Calculated properties

[r²SCAN] orthorhombic TaCu₃Po₄ (space group Fmm2, no. 42): formation energy = 0.01 eV per atom
[optB86b-vdW] monoclinic TiNb₂WO₈ (space group C2/m, no. 12): formation energy = -2.64 eV per atom
[r2SCAN+rVV10] tetragonal aluminum phosphide (AlP) (space group P4₂/mnm, no. 136): formation energy = -0.65 eV per atom; vs lab value: AlP (F-43m): formation enthalpy = -166.5 kJ/mol, or -0.8628 eV/atom (single crystal, 298 K)
[r²SCAN] MgBe2Ta6O11 (space group P-3m1): formation energy = -2.58 eV per atom
[r²SCAN] trigonal LiIn₄Se₅ (space group P3̄m1, no. 164): formation energy = -0.79 eV per atom
[r²SCAN] tetragonal ScHf₅C₆ (space group P4/mmm, no. 123): formation energy = -0.97 eV per atom
[r2SCAN+U] quadruple perovskite calcium copper titanate: formation energy = -2.59 eV per atom
[r2SCAN+rVV10] orthorhombic RbPrCdSe₃ (space group Cmcm, no. 63): formation energy = -1.57 eV per atom